{"formula": "YScN2", "sg": "No. 166", "xc": "r²SCAN", "highest infrared-active longitudinal optical mode frequency [1/cm]": 598}
{"formula": "BeSnSb2", "sg": "No. 122", "case": "electrons", "xc": "HSE06+SOC", "thermopower S with 1e+18 carriers/cm³ at 600 K [uV/K]": -303, "thermopower S with 1e+19 carriers/cm³ at 600 K [uV/K]": -307, "thermopower S with 1e+20 carriers/cm³ at 600 K [uV/K]": -142, "thermopower S with 1e+21 carriers/cm³ at 600 K [uV/K]": -66}
{"formula": "Ba2ZrOSe3", "sg": "No. 71", "xc": "HSE", "electronic part of the relative permittivity (εel)": 5.98, "index of refraction": 2.45, "Δn": 0.229, "sub-bandgap reflectance": 0.176, "optical polarizability [Å³ per formula unit]": 27.8}
{"formula": "MgZnTe2", "sg": "No. 115", "case": "holes", "xc": "HSE06+SOC", "thermopower S with 1e+18 carriers/cm³ at 600 K [uV/K]": 594, "thermopower S with 1e+19 carriers/cm³ at 600 K [uV/K]": 396, "thermopower S with 1e+20 carriers/cm³ at 600 K [uV/K]": 208, "thermopower S with 1e+21 carriers/cm³ at 600 K [uV/K]": 73}
{"formula": "Nb2Co2AlSb", "sg": "No. 122", "xc": "r²SCAN", "electronic part of the relative permittivity (εel)": 22.2, "ionic permittivity": 12.2, "index of refraction": 4.71, "Δn": 0.007, "sub-bandgap reflectance": 0.422, "optical polarizability [Å³ per formula unit]": 20.7}
{"formula": "Mg2CdTe3", "sg": "No. 9", "xc": "r2SCAN+rVV10 and r2SCAN", "Raman shift of the strongest line [1/cm]": 50, "area % of the strongest Raman peak": 26, "absolute Raman scattering efficiency of the strongest line [×10⁻⁹ per cm per sr]": 110, "differential Raman cross section per unit volume summed over all lines [×10⁻⁹ per cm per sr]": 420, "average electronic dielectric constant": 5.64}
{"formula": "fluorite-type HgF2", "xc": "r²SCAN", "frequency of the strongest IR mode [1/cm]": 192, "maximum IR mode intensity [km/mol]": 675, "total IR intensity [km/mol]": 675, "highest infrared-active longitudinal optical mode frequency [1/cm]": 339}
{"formula": "K3Gd(BH4)6", "sg": "No. 14", "xc": "r²SCAN", "remark": "without LO-TO splitting", "highest optical phonon frequency at Γ [1/cm]": 2503}
{"formula": "GeP2S6", "sg": "R3", "xc": "r2SCAN+SOC", "remark": "The undoped crystal's own electrons and holes change the coefficient by 10 μV/K or more up to 10¹⁸ per cm³ at 900 K, and the second set's often at heavier doping and lower temperature too. Those values hang on the gap, and on giving electrons and holes the same relaxation time. r2SCAN usually makes a gap too narrow. HSE06 gives these bands a gap of 1.79 eV", "Seebeck coefficient α at 600 K without doping [uV/K]": -347, "Seebeck coefficient α at 900 K without doping [uV/K]": -148}
{"formula": "La3CuSnSe7", "sg": "No. 173", "case": "holes", "xc": "HSE06+SOC", "thermopower S with 1e+18 carriers/cm³ at 600 K [uV/K]": 613, "thermopower S with 1e+19 carriers/cm³ at 600 K [uV/K]": 415, "thermopower S with 1e+20 carriers/cm³ at 600 K [uV/K]": 222, "thermopower S with 1e+21 carriers/cm³ at 600 K [uV/K]": 61}
{"formula": "Al4CON2", "sg": "No. 121", "xc": "r²SCAN", "average phonon frequency of the Al atoms [1/cm]": 412, "average phonon frequency of the C atoms [1/cm]": 719, "average phonon frequency of the O atoms [1/cm]": 449, "average phonon frequency of the N atoms [1/cm]": 609}
{"formula": "La2IrIn8", "sg": "No. 123", "xc": "r²SCAN", "superconducting pairing gap [meV]": 0.021, "superconducting London penetration depth [nm]": 51, "coherence length [nm]": 5100, "phonon-enhanced Sommerfeld coefficient [mJ/(K² mol of formula units)]": 14, "total density of states at EF (spin up + spin down) [per eV per atom]": 0.38, "plasma frequency [eV]": 4.5}
{"formula": "CuAlSiSe4", "sg": "No. 82", "xc": "r²SCAN", "averaged Cu self-IFC [N/m]": 61, "averaged Al self-IFC [N/m]": 167, "averaged Si self-IFC [N/m]": 238, "averaged Se self-IFC [N/m]": 146}
{"formula": "HfTa3C4", "sg": "Pm-3m", "xc": "PBEsol+SOC", "ħω_ph at 50% of cumulative ρ(77 K) [meV]": 14}
{"formula": "La2Mo2O7", "sg": "No. 88", "xc": "r2SCAN+U and HSE06", "static k value": 24.4}
{"formula": "L-Mg2NF", "xc": "r²SCAN", "thermal pressure coefficient along the a axis at 300 K [MPa/K]": 4.7, "thermal pressure coefficient along the b axis at 300 K [MPa/K]": 4.7, "compressive thermal stress along c per unit temperature rise in a fixed cell at 300 K [MPa/K]": 2.3}
{"formula": "Y2TeS2", "sg": "No. 71", "case": "at T = 300 K", "xc": "r2SCAN+rVV10", "lattice thermal conductivity along the a axis within a single 100 nm grain [W/m-K]": 4.0, "intragrain lattice thermal conductivity along b for a grain size of 100 nm [W/m-K]": 3.9, "intragrain lattice thermal conductivity along c for a grain size of 100 nm [W/m-K]": 2.2}
{"formula": "weberite-type Na2NiInF7", "sg": "No. 62", "xc": "r2SCAN+U", "r.m.s. amplitude of vibration of indium parallel to the a axis at 298 K [Å]": 0.081, "root-mean-square displacement of indium atoms along b at 298 K [Å]": 0.081, "square root of the c-axis mean-square displacement (MSD) of In at 298 K [Å]": 0.083, "r.m.s. amplitude of vibration of fluorine parallel to the a axis at 298 K [Å]": 0.117, "root-mean-square displacement of fluorine atoms along b at 298 K [Å]": 0.112, "square root of the c-axis mean-square displacement (MSD) of F at 298 K [Å]": 0.128}
{"formula": "MgCd4Se5", "sg": "No. 160", "xc": "r2SCAN and r2SCAN+rVV10", "electronic part of the relative permittivity (εel)": 5.95, "ionic permittivity": 3.10, "index of refraction": 2.44, "Δn": 0.023, "sub-bandgap reflectance": 0.175, "optical polarizability [Å³ per formula unit]": 41.5}
{"formula": "BiMnWO6", "sg": "No. 9", "xc": "r2SCAN+U", "remark": "without LO-TO splitting", "highest optical phonon frequency at Γ [1/cm]": 819}
{"formula": "MgCdSe2", "sg": "I-42d", "xc": "r2SCAN+rVV10", "square root of the c-axis mean-square displacement (MSD) of Mg at 298 K [Å]": 0.126, "r.m.s. amplitude of thermal vibration of Mg transverse to the c-axis at T = 298 K [Å]": 0.128, "square root of the c-axis mean-square displacement (MSD) of Cd at 298 K [Å]": 0.138, "r.m.s. amplitude of thermal vibration of Cd transverse to the c-axis at T = 298 K [Å]": 0.138, "square root of the c-axis mean-square displacement (MSD) of Se at 298 K [Å]": 0.119, "r.m.s. amplitude of thermal vibration of Se transverse to the c-axis at T = 298 K [Å]": 0.120}
{"formula": "Ga3AsS3", "sg": "No. 8", "xc": "HSE06+SOC", "Seebeck coefficient α at 900 K without doping [uV/K]": -480}
{"formula": "Ba2Sc2(B2O5)(BO3)2", "sg": "C2/c", "xc": "r²SCAN", "highest phonon frequency ω_max [1/cm]": 1440, "average phonon frequency ⟨ω⟩ [1/cm]": 506, "Debye temperature ΘD based on the mean phonon frequency ⟨ω⟩ [K]": 971, "max. phononic bandgap width [1/cm]": 99, "zero-point energy (ZPE) [meV atom⁻¹]": 94.1, "specific heat cv at 298 K [J g⁻¹ K⁻¹]": 0.527}
{"formula": "PbCl2-type ThS2", "sg": "No. 62", "xc": "r2SCAN+SOC", "a-axis electrical conductivity per relaxation time σ/τ of the undoped material at 900 K [×10¹⁸ per Ω m s]": 0.0013, "undoped electrical conductivity over relaxation time along the b axis at 900 K [×10¹⁸ per Ω m s]": 0.0011, "intrinsic c-axis conductivity normalised by the relaxation time τ at 900 K [×10¹⁸ per Ω m s]": 0.0014}
{"formula": "Ba2CoWO6", "sg": "No. 225", "xc": "r2SCAN+U", "Ba RMS displacement per axis at 0 K [Å]": 0.035, "Co RMS displacement per axis at 0 K [Å]": 0.040, "W RMS displacement per axis at 0 K [Å]": 0.026, "O RMS displacement per axis at 0 K [Å]": 0.058}
{"formula": "Li2AuTl", "sg": "No. 216", "case": "electrons", "xc": "HSE06+SOC", "thermopower S with 1e+18 carriers/cm³ at 600 K [uV/K]": 0, "thermopower S with 1e+19 carriers/cm³ at 600 K [uV/K]": 0, "thermopower S with 1e+20 carriers/cm³ at 600 K [uV/K]": 0, "thermopower S with 1e+21 carriers/cm³ at 600 K [uV/K]": 0}
{"formula": "HTB-FeF3", "xc": "r2SCAN+U", "remark": "without LO-TO splitting", "highest optical phonon frequency at Γ [1/cm]": 624}
{"formula": "zinc-blende CdSe", "sg": "No. 216", "xc": "r2SCAN+rVV10 and r2SCAN", "electron Fröhlich coupling constant": 0.363, "polaronic binding energy of a conduction electron [meV]": 9.3, "electron polaron mass [mₑ]": 0.098, "hole Fröhlich parameter αh": 0.971, "polaron binding energy for holes [meV]": 25, "hole polaron effective mass [mₑ]": 0.94}
{"formula": "BiFe2ScO6", "sg": "R3", "xc": "r2SCAN+U", "vibrational contribution to the free energy at 50 K [meV atom⁻¹]": 60, "vibrational contribution to the free energy at 100 K [meV atom⁻¹]": 58, "vibrational contribution to the free energy at 200 K [meV atom⁻¹]": 49, "vibrational contribution to the free energy at 298 K [meV atom⁻¹]": 32, "vibrational contribution to the free energy at 600 K [meV atom⁻¹]": -59, "vibrational contribution to the free energy at 1000 K [meV atom⁻¹]": -235}
{"formula": "BiMgO(AsO4)", "sg": "No. 2", "case": "at T = 600 K", "xc": "r²SCAN", "κ_lat (a axis) [W/m-K]": 2.3, "LTC along the b-axis [W/m-K]": 2.2, "c-axis phonon thermal conductivity kph [W/m-K]": 2.3}
{"formula": "Na3Gd(CO3)3", "sg": "No. 40", "xc": "r2SCAN and HSE06", "electronic part of the relative permittivity (εel)": 2.46, "ionic permittivity": 4.71, "index of refraction": 1.57, "Δn": 0.045, "sub-bandgap reflectance": 0.049, "optical polarizability [Å³ per formula unit]": 15.0}
{"formula": "BaSr2MoN4", "sg": "No. 31", "xc": "r²SCAN", "maximum squared thickness-shear coupling factor [%]": 23.6, "largest thin-film piezoelectric coefficient e31,f [C/m²]": 1.40, "largest energy harvesting figure of merit e31,f²/ε [GPa]": 14.9}